We ran r2SCAN on the v_Mn⁰ defect in MnIrBa2O6 in Fm-3m, No. 225 (40-atom cell, from the pure elements) (remark: doubtful) and found that its E_form is 4.74 eV.
When a (11-20)-oriented InHfSe2 surface in R3m, No. 160 (7.2 Å film) is calculated with r2SCAN, the average DOS within approximately ±0.2 eV of the Fermi level is 0.487 states/eV per atom.
When Ni2CoFe2 in R-3m, No. 166 is calculated with EAM (force field) (remark: without LO-TO splitting), the highest optical phonon frequency at Γ is 289 1/cm.
We ran SCAN+rVV10 on the v_Ir⁰ defect in Ir2Mo5Ti in P-4m2, No. 115 (32-atom cell) and found that its average DOS within approximately ±0.4 eV of the Fermi level is 0.909 states/eV per atom.
When the Cd_Zn defect in SnIn2ZnAs4 in I-42m, No. 121 (1 in 4) is calculated with PBEsol, the substitution energy is 0.26 eV.
When the Mo_Nb defect in NbAlBa2O6 in Fm-3m, No. 225 (1 in 4) is calculated with r2SCAN, the a-axis length is 7.965 Å, the ⟨dNN⟩ (dopant site, 6-fold coordination) is 1.996 Å and the volumetric strain based on volume per atom is -0.404 %.
We ran r2SCAN on Li substituting for Ag in NbPd9Ag2 in P4/mmm (1 in 4) and found that its substitution energy is -0.78 eV.
We ran PBEsol on a neutral Ta vacancy (site 5 of 5) in Ta5WCN5 in Pm (24-atom cell) and found that its average DOS within approximately ±0.4 eV of the Fermi level is 0.248 states/eV per atom.
When L12 Al3Zr is calculated with PBEsol, the average DOS within approximately ±0.4 eV of the Fermi level is 0.428 states/eV per atom.
We ran PBEsol on ZnHgTe2 in I-42d, No. 122 and found that its heat of formation is -0.27 eV/atom.
When PdAg2O2 in C2/m, No. 12 is calculated with LDA (remark: doubtful: it includes the strain energy of another functional's geometry), the heat of formation is -0.35 eV/atom.
We ran r2SCAN on ZnPd2Si2 in C2/m, No. 12 and found that its Debye temperature from elastic constants is 361.3 K.
We ran r2SCAN on Ba2LaRuS3O3 in Fmm2 (remark: doubtful: the cell and its end members may not have kept one structure) and found that its mixing energy relative to Ba2LaRuO6 and Ba2LaRuS6 in the Fm-3m structure is 67.23 meV/atom.
We ran HISS on the (110) surface of KCuH2 in C2/m (12.5 Å film) and found that its conduction band minimum below the vacuum level is 1.10 eV.
When Cu3AsS4 in P-43m is calculated with r2SCAN+SOC, the average DOS within approximately ±0.4 eV of the Fermi level is 0.344 states/eV per atom.
We ran r2SCAN on a (001)-oriented Mo2Nb surface in I4/mmm, No. 139 (4.8 Å film) and found that its surface energy γ is 3.82 J m-2.
We ran r2SCAN+SOC on the C_N defect (site 3 of 5) in Ga5InN5Sb in P3m1, No. 156 (1 in 15) and found that its average DOS within approximately ±0.4 eV of the Fermi level is 0.154 states/eV per atom.
When AlInTeS2 in Cm, No. 8 is calculated with rVV10, the electron band mass is 0.15 mₑ.
We ran MGGAC on a (11-20)-oriented Ti6NO2 surface in P-31m, No. 162 (7.7 Å film) and found that its average DOS within approximately ±0.2 eV of the Fermi level is 1.202 states/eV per atom.
We ran r2SCAN on the Sn_Cu defect (site 1 of 2) in enargite-type Cu3PS4 (1 in 12) and found that its a-axis length is 7.592 Å, its lattice constant b is 6.232 Å, its unit-cell parameter c is 6.032 Å, its ⟨dNN⟩ (dopant site, 4-fold coordination) is 2.743 Å and its volumetric strain based on volume per atom is 4.209 %.
We ran MS0 on the Cr_Al defect in CsCl-type AlRu (1 in 16) and found that its average DOS within approximately ±0.4 eV of the Fermi level is 0.689 states/eV per atom.
We ran HSE06 on the (100) surface of Ta2NbW5 in I4/mmm (6.8 Å film) and found that its calculated band gap is 0.00 eV.
We ran r2SCAN+rVV10 on an ultrathin sheet of Si2Se in Cmcm, No. 63 (3 layers) and found that its conduction band minimum below the vacuum level is 4.69 eV.
We ran HSE06 on the P_Se defect (site 2 of 5) in ZnCd7Se5Te3 in Pm, No. 6 (1 in 10) (remark: doubtful) and found that its calculated largest gap near EF is 1.157 eV, its total magnetic moment per cell is 0.000 Bohr magnetons and its maximum site-projected spin moment is 0.000 Bohr magnetons.
When AgAuMg2 in Fm-3m, No. 225 is calculated with HSE06, the average DOS within approximately ±0.2 eV of the Fermi level is 0.239 states/eV per atom and the average Fermi velocity is 14.43 10⁵ m/s.
We ran PBEsol on the Sn_Ni⁰ defect (site 1 of 4) in SnNi9Cr2 in P4/mmm, No. 123 (48-atom cell, from the pure elements) and found that its E_form is 2.81 eV.
When a neutral Al-on-Cu antisite in PtAgCuAl3 in Pmm2 (24-atom cell, from the pure elements) is calculated with PET-OMAD-S (machine-learned potential), the E_form is 0.35 eV.
We ran rSCAN on In2Ag2STe3 in C2, No. 5 and found that its calculated band gap is 0.58 eV.
When Nb4Cr2RuPd in Pm is calculated with rMS-RPBEl, the magnetic moment per atom is 0.34 μB/atom.
When a (110)-oriented RhNb surface in Pmma, No. 51 (3.7 Å film) is calculated with HSE06 (remark: doubtful: it includes the strain energy of another functional's geometry), the surface energy γ is 2.32 J m-2.
When the Si_Sn defect in hexagonal SnPt (1 in 24) is calculated with PBEsol, the average DOS within approximately ±0.4 eV of the Fermi level is 0.336 states/eV per atom.
When the Zn_Ag defect in CuAgYCa in F-43m, No. 216 (1 in 8) is calculated with r2SCAN, the substitution energy is -0.05 eV.